First-principles data

Within PBEsol, SnHf2GeO8 [C222] is found to have an average volume per atom of 13 A^3/atom.
Within r²SCAN, LaCo2NiCu2 intermetallic [Cccm] is found to have a density ρ of 8.230 g/cc, a mean nearest-neighbor separation of 2.568 Å, a unit-cell parameter a of 5.000 Å, a b lattice parameter of 8.671 Å, a unit-cell parameter c of 8.237 Å and an average distance d_avg from Ni to the 8 nearest atoms of 2.507 Å.
Within PET-MAD-S 1.6 (machine-learned potential), Cu5Si [P-62m] (-2% uniaxial strain along [11-20]) is found to have a frequency of the lowest Γ-point optical mode (negative values denote imaginary frequencies) of 128.3 1/cm.
ThCr2Si2-type Ni2LaAs2 (+1.5% biaxial strain in the (001) plane) was studied in PET-MAD-S 1.6 (machine-learned potential), where its average volume per atom equals 17 A^3/atom.
Within optB88-vdW, BaSrMg2SiGe [Imm2] is found to have a N(E) within ~0.4 eV of EF of 0.155 states/eV per atom.
NiSbO2 [C2221] (+1% uniaxial strain along [100]) was studied in r²SCAN, where its longest center-to-vertex distance in the O coordination polyhedron equals 2.273 Å and its mean strain normal to the load axis equals -0.372 %.
Within rMGGAC, the lithium magnesium tin selenide Li2MgSnSe4 [I-4] (remark: doubtful: the run may have ended in a false, metastable or unconverged electronic or spin state) is found to have a harmonic average of the effective mass of holes over crystal directions of 0.727 m_e.
Within LDA, Ca2Zn4Al3Ga intermetallic [C222] is found to have a N(E) within ~0.4 eV of EF of 0.339 states/eV per atom and a mixing enthalpy with respect to I4/mmm CaZn2Al2 and I4/mmm CaZn2Ga2 of -2.084 meV per atom.
Within LDA, the strontium aluminum zinc silicide SrAlZn2Si2 [P-3m1] is found to have a N(E) within ~0.2 eV of EF of 0.280 states/eV per atom.
Nb3VC2P2 [P3m1] was studied in HSE06, where its N(E) within ~0.2 eV of EF equals 0.295 states/eV per atom.
IrCu3 [Pm-3m] was studied in r²SCAN, where its ρ(300 K) equals 11 μΩ cm.
the rubidium lithium magnesium sulfide RbLiMgS2 [I-4m2] was studied in PBEsol, where its average volume per atom equals 23 A^3/atom.
Hf2InC [R-3m] was studied in PBEsol, where its N(E) within ~0.2 eV of EF equals 0.246 states/eV per atom, its ⟨vF⟩ equals 6.198 10⁵ m/s, its orientationally averaged unscreened plasma frequency equals 4.132 eV, its in-plane Drude plasma frequency equals 4.805 eV, its intraband plasma frequency ωp (E ∥ c) equals 2.243 eV and its direction-averaged ρλ equals 19.83 10⁻¹⁶ Ω m².
WMoSc2Mg2O8 [C2/m] (+1.5% uniaxial strain along [010], other dimensions held) was studied in vdW-DF2 (remark: not the ground state; doubtful: the run may have ended in a false, metastable or unconverged electronic or spin state), where its magnetization M equals 0.0 Bohr magnetons per atom.
Within PBEsol, MgRh2Ga intermetallic [Fm-3m] is found to have an incompressibility of 176 GPa.
TiHfGe2O8 [I-4] (at 2 GPa) was studied in PBEsol, where its average volume per atom equals 10 A^3/atom.
Within WC, the potassium cadmium fluoride K2CdF6 [Fm-3m] (remark: doubtful: a missing or small moment may come from starting with too little spin, or none) is found to have a N(E) within ~0.2 eV of EF of 0.906 states/eV per atom.
Within PET-OMat-S+D3(BJ) (machine-learned potential), SrCa2S3 [P-3m1] is found to have a shear modulus (VRH average) of 38.76 GPa, a Young's modulus (Voigt–Reuss–Hill average) of 95.07 GPa, a second-order elastic constant C11 of 105.5 GPa, a second-order elastic constant C12 of 28.90 GPa, a second-order elastic constant C13 of 38.34 GPa and a second-order elastic constant C33 of 99.47 GPa.
Within MACE-MPA-0 (machine-learned potential), ZnAlB4 [P6/mmm] is found to have a frequency of the lowest Γ-point optical mode (negative values denote imaginary frequencies) of 41.05 1/cm.
Mn8CN [Fm-3m] was studied in r2SCAN+SOC, where its magnetization M equals 2.8 Bohr magnetons per atom.
ordered PbS0.5Te0.5 [R-3m] was studied in MGGAC, where its theoretical minimum direct band gap equals 0.966 eV.
Pb4S2SeTe [I-4m2] was studied in HSE06, where its formation energy from the elements equals -0.5 eV per atom.
PbSi4C5 [Imm2] was studied in PBEsol, where its formation energy from the elements equals 0.2 eV per atom.
the silver magnesium aluminum telluride AgMg2AlTe4 [I-42m] (at 1.5 GPa) was studied in r²SCAN (remark: without LO-TO splitting), where its maximum zone-center phonon frequency (no LO-TO splitting) equals 318 1/cm.